First-principles data

With DFT-r2SCAN, we obtain for O in an interstitial position in orthorhombic Nb5VGe5 in No. 23 a binding energy of one added O atom of 2.13 eV, a volume that one added O atom takes up of 9.8 Å³ and a change of the cell's net moment with one O atom added of 0.16 μB.
With DFT-r2SCAN, we obtain for interstitial O in Zr5Si4 in P41212 a binding energy of one added O atom of 3.52 eV, a volume that one added O atom takes up of 7.7 Å³ and a change of the cell's net moment with one O atom added of 0.00 μB.
Calculations on the O self-interstitial in tetragonal BaSr11Fe8O24 in No. 99 with r2SCAN+U (remark: may include the filling of a band) yield a binding energy of one added O atom of 0.35 eV.
With DFT-r2SCAN, we obtain for the O self-interstitial in orthorhombic BaV2O6 in No. 21 a binding energy of one added O atom of -0.86 eV, a volume that one added O atom takes up of 4.3 Å³ and a change of the cell's net moment with one O atom added of 0.00 μB.